Computed values

According to r²SCAN+rVV10, the etch step (*N)2(*NH)Si(NH2) + HF(g) → (*N)2SiF(NH2)···*NH2 (HF adding across the Si-N back bond (to *NH), with a neighbouring group of the surface as the proton's relay) on β-Si₃N₄(0001) surface with 6.0 NH₂ and 6.0 NH groups per nm² (lateral cell area of 1.50 nm²) has a zero-point correction to the activation barrier (from the adsorbed state) of 0.04 eV, a zero-point correction to the transition-state energy (relative to the separated reactants) of 0.12 eV, a zero-point correction to the adsorption energy before reaction of 0.08 eV and a zero-point correction to the reaction energy (from the separated reactants to the product) of 0.16 eV.
At the r²SCAN+rVV10 level, the etch step (*Ge)2(*GeH)GeH + HF(g) → (*Ge)2GeHF + *GeH2 (HF breaking the Ge-Ge dimer bond) on Ge(100)-(2×1), with one H on each dimer atom (1.28 nm² cell) shows a zero-point correction to the activation barrier (from the adsorbed state) of -0.04 eV, a zero-point correction to the transition-state energy (relative to the separated reactants) of -0.01 eV, a zero-point correction to the adsorption energy before reaction of 0.04 eV and a zero-point correction to the reaction energy (from the separated reactants to the product) of 0.01 eV.
At the r²SCAN+rVV10 level, the reaction Si2H6(g) → Si2H5* + H* (dissociative adsorption) at two neighbouring rebonded atoms at a step's foot (bare Si and bare Si) on otherwise H-covered Si(001)-2×1 with rebonded SB steps (4.73 nm² cell) shows a zero-point correction to the activation barrier (from the adsorbed state) of -0.05 eV, a zero-point correction to the transition-state energy (relative to the separated reactants) of -0.03 eV, a zero-point correction to the adsorption energy before reaction of 0.01 eV and a zero-point correction to the reaction energy (from the separated reactants to the product) of 0.05 eV.
At the r²SCAN+rVV10 level, the reaction PH3(g) + CH3* → PH2* + CH4(g) (exchange with a surface group; the molecule's H atom bonds to the surface group's C atom, and the rest of the molecule stays on the surface) at a surface Al atom on otherwise clean AlAs(110) (a neighbouring As bears H, 1.36 nm² cell) shows a zero-point correction to the activation barrier (from the adsorbed state) of -0.08 eV, a zero-point correction to the transition-state energy (relative to the separated reactants) of 0.00 eV, a zero-point correction to the adsorption energy before reaction of 0.08 eV and a zero-point correction to the reaction energy (from the separated reactants to the separated products) of 0.06 eV.
At the r²SCAN+rVV10 level, the reaction Bi (adatom) + As (top layer) → Bi (top layer) + As (adatom) (an adatom's exchange into the top layer) on clean GaAs(110) (1.35 nm² cell) shows a zero-point correction to the activation barrier of -0.01 eV and a zero-point correction to the reaction energy of -0.01 eV.
According to r²SCAN+rVV10, the reaction F* + BF2* → BF3 (ligand's removal by a reducing agent's fragment; following BF3 → BF2* + F*; the grafted B is bonded to two W of the surface) on clean tungsten (110) surface (1.13 nm² slab cell) has a zero-point correction to the activation barrier of -0.01 eV and a zero-point correction to the reaction energy (to the separated products) of 0.05 eV.
At the r²SCAN+rVV10 level, the etch step *NbCl + *Cl → NbCl2(g) (the Nb is an adatom, and takes Cl from the terrace) on Nb(110) with a terrace Cl coverage of 0.8 nm⁻² (lateral cell area of 1.23 nm²) shows a zero-point correction to the activation barrier of -0.01 eV.
According to r²SCAN+rVV10, the reaction O-Zr(C5H5)(NMe2)2* + H2O → O-Zr(C5H5)(NMe2)(OH)* + HNMe2 (co-reactant's ligand exchange; following O-H* + ZrCp(NMe2)3 → O-Zr(C5H5)(NMe2)2* + HNMe2; the grafted Zr is bonded to one O of the surface) on α-cristobalite SiO2(101) with 4.9 single silanols per nm² (1.63 nm² cell) has a zero-point correction to the activation barrier (from the adsorbed state) of -0.05 eV, a zero-point correction to the transition-state energy (relative to the separated reactants) of 0.07 eV, a zero-point correction to the adsorption energy before reaction of 0.12 eV and a zero-point correction to the reaction energy (from the separated reactants to the separated products) of 0.08 eV.
According to r²SCAN+rVV10, the reaction O-H* + Ti(OiPr)4 → O-Ti(OiPr)3* + iPrOH (first ligand exchange) on hydroxylated monoclinic HfO2(-111), with 2.3 terminal OH and 2.3 bridging OH per nm² (1.31 nm² cell) has a zero-point correction to the activation barrier (from the adsorbed state) of -0.10 eV, a zero-point correction to the transition-state energy (relative to the separated reactants) of -0.09 eV, a zero-point correction to the adsorption energy before reaction of 0.01 eV and a zero-point correction to the reaction energy (from the separated reactants to the separated products) of 0.03 eV.
At the r²SCAN+rVV10 level, the reaction H(g) + H* → H2(g) (abstraction by a radical) at a surface C atom on H-covered diamond(111) (0.88 nm² slab cell) shows a zero-point correction to the activation barrier (from the adsorbed state) of -0.07 eV, a zero-point correction to the transition-state energy (relative to the separated reactants) of -0.06 eV, a zero-point correction to the adsorption energy before reaction of 0.01 eV and a zero-point correction to the reaction energy (from the separated reactants to the separated products) of -0.07 eV.
According to r²SCAN+rVV10, the reaction NH3(g) + CH3* → NH2* + CH4(g) (exchange with a surface group; the molecule's H atom bonds to the surface group's C atom, and the rest of the molecule stays on the surface) at a surface In atom next to Ga on H-passivated GaN(0001), except at the reaction site (fractional H surface coverage 0.75, Ga-H at a neighbouring site, slab supercell with 1.05 nm² surface area per side) has a zero-point correction to the activation barrier (from the adsorbed state) of -0.17 eV, a zero-point correction to the transition-state energy (relative to the separated reactants) of -0.02 eV, a zero-point correction to the adsorption energy before reaction of 0.14 eV and a zero-point correction to the reaction energy (from the separated reactants to the separated products) of 0.05 eV.
According to r²SCAN+rVV10, the reaction NH3(g) → NH2* + H* (dissociative adsorption; NH2 goes to the Ga atom and H to the N atom) at two bonded surface atoms (bare Ga and bare N) on clean GaN(10-10) (1.32 nm² cell) has a zero-point correction to the activation barrier (from the adsorbed state) of -0.14 eV, a zero-point correction to the transition-state energy (relative to the separated reactants) of -0.02 eV and a zero-point correction to the adsorption energy before reaction of 0.12 eV.